{"compound": "adsorbate-free GaAs(110) at an in-plane lattice strain of +1.5%", "system": "reaction AsH3(g) → AsH2* + H* (dissociative adsorption; AsH2 goes to the Ga atom and H to the As atom) at two bonded surface atoms (bare Ga and bare As), in-plane supercell area 1.39 nm²", "method": "HSE06-D3(BJ)//r2SCAN+rVV10", "remark": "not checked against measurements", "adsorption energy of the reactant before it reacts (negative values mean binding) [eV]": -0.84, "product energy referenced to the separated reactants [eV]": -0.95}
{"compound": "Ge(001)-2x1:Cl", "system": "reaction SiH4(g) + Cl* → SiH3* + HCl(g) (exchange with a surface group; the two bonds swap partners) at a surface Sn atom next to Ge, in-plane supercell area 2.56 nm²", "method": "HSE06-D3(BJ)//r2SCAN+rVV10", "remark": "not checked against measurements", "adsorption energy of the reactant before it reacts (negative values mean binding) [eV]": -0.23, "energy of the separated products relative to the separated reactants [eV]": 0.09, "product-complex energy relative to the separated reactants (products adsorbed, not yet desorbed) [eV]": -0.02, "desorption energy of the gaseous product [eV]": 0.12}
{"compound": "α-cristobalite SiO2(101) at a hydroxyl coverage of 4.9 nm⁻² (one OH per silanol Si)", "system": "reaction Al-O-H* + TiCl4 → Al-O-TiCl3* + HCl (next cycle's ligand exchange; following O-H* + AlMe3 → O-AlMe2* + CH4 and then O-AlMe2* + H2O → O-AlMe(OH)* + CH4 and then O-AlMe(OH)* + H2O → O-Al(OH)2* + CH4; the grafted Al is bonded to one O and one OH of the surface), A_cell = 1.63 nm²", "method": "HSE06-D3(BJ)//r2SCAN+rVV10", "remark": "not checked against measurements; the starting surface has a lower form", "ΔE_ads of the pre-reaction complex (negative when bound) [eV]": -1.19, "reaction energy with reactants and products at infinite separation [eV]": -0.68, "reaction energy ΔE from non-interacting reactants to adsorbed products, desorption not included [eV]": -0.87, "desorption energy of the gas-phase product [eV]": 0.19}
{"compound": "bare amorphous Al2O3 surface", "system": "ligand transfer O* + MoF6 → O-MoF5* + F*, which hands F to a top Al atom (originally bonded to 3 O), 1.11 nm² slab cell", "method": "r2SCAN+rVV10", "remark": "not checked against measurements; a ligand has nearly transferred in the adsorbed state; one patch of a glass that a learned potential made", "ΔE_ads before reaction (negative if bound) [eV]": -2.63}
{"compound": "AlSb (110) surface, otherwise clean", "system": "reaction AsH2C(CH3)3(g) + CH3* → AsHC(CH3)3* + CH4(g) (exchange with a surface group; the molecule's H atom bonds to the surface group's C atom, and the rest of the molecule stays on the surface) at a surface Al atom, Sb-H at a neighbouring site, 1.61 nm² periodic surface cell", "method": "r2SCAN+rVV10", "remark": "not checked against measurements", "adsorption energy of the reactant before it reacts (negative values mean binding) [eV]": -1.25, "energy of the separated products relative to the separated reactants [eV]": -0.82, "product-complex energy relative to the separated reactants (products adsorbed, not yet desorbed) [eV]": -1.04, "desorption energy of the gaseous product [eV]": 0.22}
{"compound": "bare monoclinic HfO2(-111)", "system": "ligand transfer O* + COCl2 → O-COCl* + Cl*, which hands Cl to a top Hf atom (originally bonded to 6 O), 1.31 nm² cell", "method": "RPBE//r2SCAN+rVV10", "remark": "not checked against measurements", "ΔE_ads before reaction (negative if bound) [eV]": 0.19, "energy of reaction, separated reactants to product [eV]": -1.38, "energy change of reaction from isolated reactants to product, best site found [eV]": -1.50}
{"compound": "SH,H-co-terminated Ge(100)-(2×1), one SH and one H per dimer, with same-side placement of every SH in the row", "system": "etch step (*Ge)2(*GeH)Ge(SH) + HF(g) → (*Ge)(*GeH)GeF(SH) + *GeH (HF breaking the Ge-Ge back bond), at the site Ge, initially S at 2.26 Å and Ge at 2.45, 2.46, 2.50 Å, surface cell of 1.28 nm²", "method": "HSE06-D3(BJ)//r2SCAN+rVV10", "remark": "not checked against measurements", "ΔE_ads before reaction (negative if bound) [eV]": -0.43, "energy of reaction, separated reactants to product [eV]": 0.60, "energy change of reaction from isolated reactants to product, best site found [eV]": 0.38}
{"compound": "TiN(100) clean surface", "system": "reaction TaCl5 → TaCl4* + Cl* (dissociative adsorption), in-plane supercell area 1.16 nm²", "method": "r2SCAN+rVV10", "remark": "not checked against measurements", "adsorption energy of the reactant before it reacts (negative values mean binding) [eV]": -4.63, "product energy referenced to the separated reactants [eV]": -4.60}